Crystal	Method	Remark	Result
CoAl (110)–AlN (11$\bar{2}$0) (wurtzite structure) interface	r²SCAN+rVV10	-	interfacial distance 1.91 Å
Zr (0001)–1L-GaS interface	r²SCAN+rVV10 with HSE06 band edges	the sheet didn't stay whole; this method failed a lab check: a barrier's change between two contacts, against spectra	barrier height Φ$_{Bn}$ 1.517 eV; barrier height Φ$_{Bp}$ 1.757 eV